Mg2MnBr6 [R-3] by r²SCAN+rVV10 → crystallographic density D_x 4.059 g/cm3, average nearest-neighbor distance 2.670 Å, unit cell dimension a 6.631 Å, unit-cell edge length c 18.79 Å, ⟨d⟩ from the Mg site to its 6 NNs 2.668 Å
CoNi₄PdPt₂Si₄ [Pmm2] by r²SCAN → crystallographic density D_x 10.23 g/cm3, average nearest-neighbor distance 2.288 Å
Ag₂AlH₆Na [Fm3̄m] by HSE → crystallographic density D_x 4.177 g/cm3, average nearest-neighbor distance 1.952 Å, unit cell dimension a 7.560 Å, first-shell ⟨d⟩ at the H site 1.731 Å
antiperovskite tetracobalt nitride, +2.25% biaxial strain in the (001) plane by GGA-PBEsol → crystallographic density D_x 8.051 g/cm3, average nearest-neighbor distance 2.003 Å, minimum distance from Co to its nearest neighbors 1.816 Å, longest Co bond length in the first coordination shell 2.663 Å, relative change in the (001) interplanar spacing -1.345 %
As2OS2 [P4/nmm] by r²SCAN+D3(BJ) → crystallographic density D_x 4.598 g/cm3, average nearest-neighbor distance 2.246 Å, unit cell dimension a 3.577 Å, unit-cell edge length c 12.98 Å, first-shell ⟨d⟩ at the As site 2.322 Å
PtV2Se6 [C2/m], spins alternating (010) planes by r²SCAN+D3(BJ) → crystallographic density D_x 6.922 g/cm3, average nearest-neighbor distance 2.488 Å
Al₄Co₈Nb₃W [Pm3̄m] by GGA-PBEsol → crystallographic density D_x 8.539 g/cm3, average nearest-neighbor distance 2.526 Å, unit cell dimension a 5.873 Å, ⟨d⟩ from the W site to its 8 NNs 2.509 Å
AuCu₂In₂NiTi₂ [P4̄m2] by r²SCAN → crystallographic density D_x 9.508 g/cm3, average nearest-neighbor distance 2.689 Å, unit cell dimension a 4.365 Å, unit-cell edge length c 6.490 Å, ⟨d⟩ from the Ti site to its 14 NNs 2.900 Å
PtSnY [F4̄3m] by GGA-PBEsol → crystallographic density D_x 9.448 g/cm3, average nearest-neighbor distance 2.843 Å, unit cell dimension a 6.566 Å, ⟨d⟩ from the Y site to its 4 NNs 2.843 Å
FeMoP₂Sr [I4̄m2] by r²SCAN → crystallographic density D_x 5.345 g/cm3, average nearest-neighbor distance 2.553 Å, unit cell dimension a 3.858 Å, unit-cell edge length c 12.58 Å, ⟨d⟩ from the Mo site to its 4 NNs 2.381 Å
Au₆NbPS₈ [P4̄m2] by HSE → crystallographic density D_x 5.643 g/cm3, average nearest-neighbor distance 2.311 Å, unit cell dimension a 8.690 Å, unit-cell edge length c 6.087 Å, first-shell ⟨d⟩ at the Au site 2.683 Å
AsCa₂N₃ [Cmc2₁] by HSE → crystallographic density D_x 3.616 g/cm3, average nearest-neighbor distance 1.984 Å, unit cell dimension a 11.11 Å, unit-cell parameter b 6.417 Å, unit-cell edge length c 5.080 Å, ⟨d⟩ from the Ca site to its 4 NNs 2.415 Å
InMg₃N₃ [P6₃/mmc] by GGA-PBEsol → crystallographic density D_x 3.751 g/cm3, average nearest-neighbor distance 2.021 Å, unit cell dimension a 3.578 Å, unit-cell edge length c 18.34 Å, ⟨d⟩ from the In site to its 2 NNs 1.980 Å
LiHfIrSi [F-43m] by HSE → crystallographic density D_x 11.73 g/cm3, average nearest-neighbor distance 2.652 Å, unit cell dimension a 6.124 Å, ⟨d⟩ from the Hf site to its 8 NNs 2.652 Å
Ti2N2Se [P63/mmc] by r²SCAN → crystallographic density D_x 5.254 g/cm3, average nearest-neighbor distance 2.166 Å, unit cell dimension a 3.431 Å, unit-cell edge length c 12.57 Å, ⟨d⟩ from the Ti site to its 4 NNs 2.017 Å
C₆H₄IN₃ [Fdd2] by rVV10 → crystallographic density D_x 2.245 g/cm3, average nearest-neighbor distance 1.266 Å, unit cell dimension a 14.63 Å, unit-cell parameter b 23.75 Å, unit-cell edge length c 8.342 Å, first-shell ⟨d⟩ at the I site 2.250 Å